DFT results

- α-cristobalite SiO2(101) with 4.9 NH2 per nm², etch step (*O)SiF3 + HCl(g) → *OH + SiClF3(g) (HCl breaking the last Si-O back bond; once the site has reacted with 2 HF), 1.63 nm² cell: RPBE//r²SCAN+rVV10 (remark: not checked against measurements; a better way to the gas may need less; the surface is metastable, as it has a lower form) desorption energy of the gaseous product -0.24 eV
- polar Pca2₁ phase of HfO2 with 12.5 cat.% Al and 6.25 cat.% W, stress-free, one quasi-random Hf26Al4W2O64 cell, uniform polarization reversal through the tetragonal structure: r²SCAN+rVV10 (remark: this method missed its lab check; the path passes a structure below both polar states; probably an upper bound; the tetragonal structure is distorted; real films switch at far lower fields) intrinsic coercive field from the path's steepest slope (forward) 15.5 MV/cm, intrinsic coercive field from the path's steepest slope (backward) 21.7 MV/cm
- the gas-phase dissociative ionization e⁻ + TeCl(NEt2) → TeCl + NEt2⁺ (rearranged) + 2 e⁻: B2GP-PLYP-D3(BJ)//ωB97X-D3(BJ) (remark: not checked against measurements) thermochemical threshold energy at 0 K 7.08 eV
- N2 adsorbed on Ru(0001) precovered with 1.9 (MeCp) per nm², 1.59 nm² cell: optB88-vdW//rev-vdW-DF2 (remark: the same calculation in rev-vdW-DF2 missed its lab check on clean surfaces; the clean surface's cell may differ in width) change in adsorption energy from the clean surface (positive if weaker) -0.10 eV